Simulation summary

At the r²SCAN level, NbMoMn4 (space group F-43m) shows a permittivity at 633 nm (ε1) of 3.2 and a permittivity at 633 nm (ε2) of 29.
According to r²SCAN, Ni₃Rh (space group C2/m) has a permittivity at 633 nm (ε1) of -15 and a permittivity at 633 nm (ε2) of 28.
At the r²SCAN level, MgPd2As (space group Cmcm) shows a permittivity at 633 nm (ε1) of -3.1 and a permittivity at 633 nm (ε2) of 13.
According to r²SCAN+rVV10, La₈Sb₃SnTe₄ (space group R-3m) has a permittivity at 633 nm (ε1) of 8.4 and a permittivity at 633 nm (ε2) of 6.3.